Calculations on FeGe3SeSTe2 in Pm, No. 6 with RPBE (remark: not the ground state) yield an electronic DOS in a window of about ±0.2 eV centered on the Fermi energy of 0.303 states/eV per atom, a near-EF spin polarization of -89.96 % and a maximum site-projected spin moment of 3.278 μ_B.

Calculations on Sn3CGe2 in I-4m2, No. 119 (+2.25% biaxial strain in the (001) plane) with PBEsol+D3 yield an electronic DOS in a window of about ±0.2 eV centered on the Fermi energy of 0.193 states/eV per atom.